Crystal; Space group; Case; Functional; E_surf [J/m^2]
Cu2ZnSiSe2S2; C2; (100) surface; r2SCAN; 0.43
(100) monoclinic C4P2F12 surface; P2_1/c, no. 14; -; r2SCAN+rVV10; 0.09
(221) orthorhombic Ta3Al surface; Cmcm, no. 63; -; r2SCAN; 2.51
Tm6CoBi2; P-62m; (0001) surface; r2SCAN; 1.09
(10-11) trigonal Mg3Bi2 surface; -; -; r2SCAN; 0.44
(113) tetragonal Y2CoGa8 surface; P4/mmm, no. 123; spin polarisation off; r2SCAN; 1.11
(311) spinel Ni2GeO4 surface; -; -; r2SCAN+U; 1.84
(10-2) triclinic HfSn15H64 surface; P1, no. 1; -; r2SCAN+rVV10; 0.08